First-principles data

Task: estimate the WC result for ZnSiN2 (zinc silicon nitride) [#156].
Answer: calculated direct band gap 0.625 eV